DFT results

We ran r2SCAN+rVV10 on KYS2 (space group R-3m) (at 300 K) and found that its cutoff frequency for 50% of the phonon heat transport is 79 cm^-1 and its cutoff frequency for 90% of the phonon heat transport is 153 cm^-1.
We ran r2SCAN and HSE06 on AgCu2F6 (space group P21/c) and found that its optical dielectric constant is 2.85, its ionic contribution to the dielectric constant is 2.84, its index of refraction (n) is 1.69, its optical anisotropy Δn is 0.207, its reflectance in the transparent region below the gap is 0.066 and its electronic contribution to the polarizability is 10.3 Å³ per formula unit.
When Ga-1212 (Sr2YCu2GaO7) is calculated with r2SCAN and HSE06, the highest polar LO phonon frequency is 713 cm^-1.
When Sr2ZnN2 (space group I4/mmm) (at 300 K) is calculated with r2SCAN, the 100 × F_cubic/F_harmonic at classical thermal displacements is 19, the 100 × τ_4ph⁻¹/τ_total⁻¹ for heat-carrying modes is 7 and the coherence contribution to lattice thermal conductivity in percent is 3.
We ran r2SCAN on Ba2ZnIrO6 (space group Fm-3m) and found that its hull distance is 0.0 meV per atom, its cohesive energy of the solid is 4.98 eV atom⁻¹, its density is 7.86 g/cm^3 and its formation energy E_f calculated with spin–orbit coupling (SOC) is -2.011 eV atom⁻¹.
When MgGeF4 (space group C2) is calculated with r2SCAN and r2SCAN+rVV10, the optical dielectric constant is 2.41, the ionic contribution to the dielectric constant is 3.54, the index of refraction (n) is 1.55, the optical anisotropy Δn is 0.048, the reflectance in the transparent region below the gap is 0.047 and the electronic contribution to the polarizability is 6.25 Å³ per formula unit.
When La3FeGaS7 (space group P63) (at 300 K) is calculated with r2SCAN, the 100 × F_cubic/F_harmonic at classical thermal displacements is 19, the 100 × τ_4ph⁻¹/τ_total⁻¹ for heat-carrying modes is 13 and the coherence contribution to lattice thermal conductivity in percent is 32.
We ran r2SCAN on monoclinic Li2SnO3 (space group C2/c) and found that its average frequency weighted by the Li partial VDOS is 301 cm^-1, its average frequency weighted by the Sn partial VDOS is 215 cm^-1 and its average frequency weighted by the O partial VDOS is 425 cm^-1.
When valence-band holes in AgGeBO4 (space group I-4) is calculated with r2SCAN + SOC, the Seebeck coefficient (1e+18 cm⁻³ doping, 300 K) is 768 μV/K, the Seebeck coefficient (1e+19 cm⁻³ doping, 300 K) is 570 μV/K, the Seebeck coefficient (1e+20 cm⁻³ doping, 300 K) is 373 μV/K and the Seebeck coefficient (1e+21 cm⁻³ doping, 300 K) is 188 μV/K.
When LaGaOSe2 (space group Pca21) is calculated with r2SCAN, the max. thickness-shear k² is 0.4 %, the maximum effective transverse piezoelectric coefficient e_31,f is 0.17 C/m² and the largest energy harvesting figure of merit e_31,f²/ε is 0.2 GPa.
When n-type carriers in Cu3TaSe3S (space group R3m) is calculated with HSE06 + SOC, the Seebeck coefficient (1e+18 cm⁻³ doping, 600 K) is -706 μV/K, the Seebeck coefficient (1e+19 cm⁻³ doping, 600 K) is -508 μV/K, the Seebeck coefficient (1e+20 cm⁻³ doping, 600 K) is -310 μV/K and the Seebeck coefficient (1e+21 cm⁻³ doping, 600 K) is -120 μV/K.
We ran r2SCAN on Re3N (space group P-6m2) and found that its atomic volume is 12 Å³ per atom.
When Mg2CoIr5B2 (space group P4/mbm) is calculated with r2SCAN, the average frequency weighted by the Mg partial VDOS is 260 cm^-1, the average frequency weighted by the Co partial VDOS is 223 cm^-1, the average frequency weighted by the Ir partial VDOS is 132 cm^-1 and the average frequency weighted by the B partial VDOS is 521 cm^-1.
When CaAg2P4O12 (space group P4/nbm) is calculated with r2SCAN, the constant-volume specific heat capacity at 298 K is 0.553 J/g·K.
We ran r2SCAN+rVV10 on MnAsS4 (space group C2/m) (at 300 K) and found that its median free path of the heat carriers is 57 nm, its median velocity of the phonons responsible for heat conduction is 3.6 km s⁻¹ and its median phonon scattering time for heat-carrying modes is 13 ps.
When Bi2CrO6 (space group Aea2) is calculated with r2SCAN, the highest polar LO phonon frequency is 993 cm^-1.